Simulation summary

Calculations on KCu2NbS4 (space group Ama2) with HSE06 with spin-orbit coupling yield a Rashba contribution to the spin texture at the valence band edge (HSE06) of 0.00 %.